Computed values

Li4SiGeS6 (space group Cm), +1.5% biaxial strain in the (001) plane
functional: SOGGA
energy relative to the unstrained cell: 1.674 meV/atom
mean in-plane stress, positive in tension: 1.013 GPa

Rh5Ag (space group Cmmm, no. 65)
functional: PBEsol
bulk modulus: 251 GPa

UCr2 (space group Fd-3m, no. 227)
functional: WC
density of states within about 0.2 eV of the Fermi level: 1.618 states/eV per atom

LaScPtNiZn4 (space group Amm2, no. 38)
functional: SOGGA
remark: doubtful: it includes the strain energy of another functional's geometry
energy of formation: -0.5 eV/atom